one-shot HSE06 on r2SCAN+rVV10 orbitals and geometries gives a (11-20) slab in vacuum with 10 cation layers cleaved from bulk wurtzite ZnO (space group P6_3mc) (1 × (O → 2 F) per face per cell, cell area 29 Å²) (remark: this method missed its lab check; the k-mesh can miss a band edge) a bulk-referenced ionization potential (average of the two surfaces) of 7.61 eV.
r2SCAN+rVV10 gives a free-standing (-101) film of 8 cation layers cut from monoclinic (P21/c) Hf0.5Zr0.5O2 (Hf and Zr in alternate planes, with 1 × (O replaced by NH) on each face per 35 Å² cell) (remark: the same calculation in HSE06 missed its lab check; sensitive to the arrangement of H; the k-mesh can miss a band edge) a bulk-referenced ionization potential (average of the two surfaces) of 6.35 eV.
r2SCAN+rVV10 gives a free-standing HfO2 slab (parent phase: monoclinic P21/c, orientation: (001), cation layers: 8) (2 × (O → 2 F) per face per cell, cell area 26 Å²) (remark: not checked against measurements; the k-mesh can miss a band edge) an ionisation energy I (mean of top and bottom faces) of 9.53 eV, an E_vac − E_CBM averaged over both faces of 4.90 eV and a calculated band gap Eg (counting any surface states) of 4.6 eV.
one-shot HSE06 on r2SCAN+rVV10 orbitals and geometries predicts that a T-phase (P42/nmc) ZrO2 (112) film with 10 layers of metal ions and vacuum on both sides (indexed with a = 3.6 Å, b = 3.6 Å, c = 5.2 Å, no adsorbates) (remark: this method missed its lab check; the k-mesh can miss a band edge) has a bulk-referenced ionization potential (average of the two surfaces) of 7.76 eV.
one-shot HSE06 on r2SCAN+rVV10 orbitals and geometries predicts that a free-standing ZrO2 slab (parent phase: monoclinic P21/c, orientation: (-111), cation layers: 6) (bare slab, 1 Sr_Zr + 1 V_O per 44 Å² cell, Sr in the middle layers) (remark: not checked against measurements; the k-mesh can miss a band edge) has an E_vac − E_VBM at the surface with the higher E_vac of 7.61 eV, an IE (lower-E_vac face) of 7.57 eV, a χ (face with higher E_vac) of 2.76 eV, a lower-vacuum-level-side electron affinity of 2.73 eV and a calculated band gap Eg (counting any surface states) of 4.8 eV.
r2SCAN+rVV10 gives a free-standing (100) film of 8 cation layers cut from anatase (I41/amd) TiO2 (2×1 cell, with 4 × (O replaced by NH) on each face per 72 Å² cell) (remark: not checked against measurements; sensitive to the arrangement of H; the k-mesh can miss a band edge) an ionisation energy I (mean of top and bottom faces) of 6.05 eV, an E_vac − E_CBM averaged over both faces of 3.98 eV and a calculated band gap Eg (counting any surface states) of 2.1 eV.
r2SCAN+rVV10 gives a free-standing (100) film of 6 cation layers cut from polar orthorhombic (Pca21) HfO2 (polar axis c, 1×2 cell, bare, doped with 1 Al for Hf and 1 interstitial H per 51 Å² cell, dopants in the second cation layer) (remark: not checked against measurements; includes a lasting rearrangement of the host; the k-mesh can miss a band edge) an ionisation energy at the face closer to the dopants of 7.92 eV, an IE (face away from the dopants) of 7.67 eV, a surface electron affinity on the side of the slab closer to the dopants of 3.62 eV, an electron affinity (E_vac − EC), far face of 3.37 eV and a calculated band gap Eg (counting any surface states) of 4.3 eV.
r2SCAN+rVV10 predicts that an unsupported ultrathin film of alpha-phase Al2O3 (corundum, R-3c) consisting of 6 cation layers parallel to (11-20) (Miller indices referred to a 4.8 × 4.8 × 13.0 Å cell, 2 H2O adsorbed per 36 Å² surface cell on each side) (remark: not checked against measurements; sensitive to the arrangement of H; the k-mesh can miss a band edge) has an ionisation energy I (mean of top and bottom faces) of 6.31 eV, an E_vac − E_CBM averaged over both faces of 0.94 eV and a calculated band gap Eg (counting any surface states) of 5.4 eV.
r2SCAN+rVV10 predicts that a free-standing HfO2 slab (parent phase: monoclinic P21/c, orientation: (-111), cation layers: 6) (adsorbate-free, 2 La substituted for Hf and 1 O removed per 44 Å² cell, La at surface cation sites) (remark: not checked against measurements; the k-mesh can miss a band edge) has an ionisation energy at the face closer to the dopants of 5.17 eV, an IE (face away from the dopants) of 6.84 eV, a surface electron affinity on the side of the slab closer to the dopants of 1.31 eV, an electron affinity (E_vac − EC), far face of 2.98 eV and a calculated band gap Eg (counting any surface states) of 3.9 eV.
one-shot HSE06 on r2SCAN+rVV10 orbitals and geometries predicts that a free-standing (001) slab of polar orthorhombic (Pca21) HfO2 with 6 cation layers (polar axis c, each 1 by 2 cell of 52 Å² takes up 2 OH⁻ on the positive face and as many H⁺ on the negative, and has 1 O vacancy plus mid-film doping with 2 Nd for Hf) (remark: not checked against measurements; the doped film is only metastable; sensitive to the arrangement of H; the k-mesh can miss a band edge; 4f levels left out) has an ionisation potential at the positive polar surface of 7.34 eV, an ionisation energy I of the surface with negative bound charge of 7.76 eV, an electron affinity of the positive polar surface of 1.98 eV, an electron affinity (EA) on the face with negative polarisation charge of 2.40 eV and a calculated band gap Eg (counting any surface states) of 5.4 eV.
one-shot HSE06 on r2SCAN+rVV10 orbitals and geometries predicts that a free-standing (100) film of 6 cation layers cut from polar orthorhombic (Pca21) Hf0.5Zr0.5O2 (polar axis c, Hf and Zr in alternate planes, 1×2 cell, bare, doped with 1 Ti for Hf per 51 Å² cell, dopants in the outermost cation layer at the face with the lower vacuum level before doping) (remark: not checked against measurements; the k-mesh can miss a band edge) has an ionisation energy (face with the higher vacuum level before doping) of 8.36 eV, an ionisation energy (face with the lower vacuum level before doping) of 9.01 eV, an electron affinity (face with the higher vacuum level before doping) of 2.97 eV, an electron affinity (face with the lower vacuum level before doping) of 3.62 eV and a calculated band gap Eg (counting any surface states) of 5.4 eV.
HSE06 on r2SCAN+rVV10 geometries predicts that a free-standing (110) film of 8 cation layers cut from zinc blende (F-43m) AlN (indexed on a 4.4 × 4.4 × 4.4 Å cell, bare) (remark: this method missed its lab check; the k-mesh can miss a band edge) has a bulk-referenced ionization potential (average of the two surfaces) of 6.92 eV.